Formula & Symmetry & Functional & Result \\
\hline
Na2BeSnS4 & I-42m & DFT (r2SCAN) & theoretical density 3.12 g cm⁻³; E_hull (compound itself excluded from the hull) 104 meV per atom; crystal binding energy relative to isolated atoms 3.61 eV/atom \\
Na2(NO2)(NO3) & P1, triclinic & DFT-PBEsol & theoretical density 2.11 g cm⁻³ \\
YC3 & Cmcm, orthorhombic & DFT (r2SCAN) & theoretical density 4.47 g cm⁻³; crystal binding energy relative to isolated atoms 6.84 eV/atom; DOS(E_F) 0.276 per eV per atom \\
CsKSc2O4 & Pm, monoclinic & DFT (r2SCAN) & theoretical density 4.50 g cm⁻³; E_hull (compound itself excluded from the hull) 98 meV per atom; crystal binding energy relative to isolated atoms 5.49 eV/atom \\